First-principles data

Crystal & Space group & System & Method & Result \\
\hline
YAu4ZnAl2 & R-3m & - & DFT-r2SCAN & G-modulus 34.0 GPa; elastic modulus 92.7 GPa; lateral contraction ratio ν 0.36; density ρ 11.4 g/cm^3; B 108 GPa; universal anisotropy index A^U 1.6 \\
BaNiAs2 & Cmcm & - & DFT-r2SCAN & density ρ 6.64 g/cm^3 \\
Y-Ta-Ru compound Y$_{2}$TaRu$_{3}$ & Cmmm, #65 & - & DFT-r2SCAN & cell volume per atom 18.2 Å^3/atom \\
C$_{14}$H$_{10}$F$_{3}$NO & P$\bar{1}$, #2 & - & r2SCAN+rVV10 & mean atoms-in-molecules (AIM) charge on C 0.24 e; mean atoms-in-molecules (AIM) charge on H 0.12 e; mean atoms-in-molecules (AIM) charge on O -1.24 e; mean atoms-in-molecules (AIM) charge on N -1.32 e; mean atoms-in-molecules (AIM) charge on F -0.68 e \\
Ba$_{6}$Bi$_{2}$Te$_{3}$O$_{18}$ & Immm, #71 & - & r2SCAN shifted to the HSE06 gap & index of refraction along a at a wavelength of 589 nm 2.14; refractive index at 589 nm for light polarized along b 2.13; refractive index for 589 nm light polarised parallel to the c-axis 2.13 \\
Ni-Ru-Pd-Al compound Ni$_{2}$RuPdAl$_{4}$ & R$\bar{3}$m, #166 & - & DFT-r2SCAN & bare intraband plasma frequency ħω_p 4.65 eV; lowest of the three principal unscreened plasma energies 4.22 eV; lowest plasmon excitation energy 19.58 eV; localized surface plasmon resonance quality factor −ε$_{1}$/ε$_{2}$ at 633 nm 0.57; solar absorptance of an opaque sample 40 %; visible transmittance T$_{vis}$ at a film thickness of 10 nm 40 % \\
lithium calcium copper chloride (LiCaCu$_{2}$Cl$_{6}$) & P$\bar{1}$, #2 & - & r2SCAN+U & mean atoms-in-molecules (AIM) charge on Li 0.92 e; mean atoms-in-molecules (AIM) charge on Ca 1.60 e; mean atoms-in-molecules (AIM) charge on Cu 0.85 e; mean atoms-in-molecules (AIM) charge on Cl -0.70 e \\
Ta-Ir-In compound Ta$_{2}$Ir$_{2}$In & P4/mbm, #127 & - & DFT-r2SCAN & average volume of tantalum atoms by Bader partitioning 13.4 Å^3; average volume of iridium atoms by Bader partitioning 20.5 Å^3; average volume of indium atoms by Bader partitioning 19.3 Å^3 \\
yttrium ruthenium selenide (Y$_{4}$RuSe$_{3}$) & Cmmm, #65 & - & DFT-r2SCAN & absorptive part of the interband relative permittivity at 3 eV 7.6; absorptive part of the interband relative permittivity at 5 eV 9.5 \\
plutonium tin antimonide (PuSn$_{2}$Sb) & P4/mmm, #123 & Mössbauer hyperfine parameters of 121Sb & r2SCAN+rVV10 & Sb Mössbauer isomer shift with respect to InSb -1.38 mm/s; Mössbauer quadrupole coupling of antimony -12.73 mm/s; Sb-site V$_{zz}$ 29.0 ×10²¹ V/m²; EFG asymmetry parameter η at the Sb site 0.01 \\
Ta-Ru compound TaRu$_{5}$ & Cmmm, #65 & Mössbauer hyperfine parameters of 99Ru & DFT-r2SCAN & ⟨δ⟩ relative to Ru metal 0.04 mm/s \\
lithium trichlorostannate & R3c, #161 & - & r2SCAN+rVV10 & calculated smallest valence-to-conduction band separation at the same k-point 4.05 eV; calculated band gap in the presence of spin-orbit coupling 3.94 eV \\
rubidium lithium tin chloride (RbLiSnCl$_{4}$) & P2$_{1}$/m, #11 & Mössbauer hyperfine parameters of 119Sn & r2SCAN+rVV10 & Sn isomer shift δ (vs. CaSnO$_{3}$ or SnO$_{2}$) 4.09 mm/s; Mössbauer quadrupole splitting of tin 0.81 mm/s; Sn-site V$_{zz}$ -9.13 ×10²¹ V/m²; EFG asymmetry parameter η at the Sn site 0.68 \\
RbVSe2 & Fddd & - & r2SCAN+rVV10 & closest V–Se contact distance 2.38 Å; closest Rb–Se contact distance 3.58 Å \\
C$_{12}$H$_{9}$Br$_{2}$NO$_{2}$S & P$\bar{1}$, #2 & - & DFT-HSE06 & calculated smallest valence-to-conduction band separation at the same k-point 4.22 eV; calculated band gap in the presence of spin-orbit coupling 4.21 eV \\
La-Ru-Zn compound La$_{6}$RuZn$_{2}$ & Amm2, #38 & - & DFT-r2SCAN & ratio of absorption cross-section to particle volume for a small sphere suspended in water at wavelengths of 400 to 700 nm 16 μm²/μm³; ratio of absorption cross-section to particle volume for a small sphere suspended in water at wavelengths of 700 to 1350 nm 3.8 μm²/μm³ \\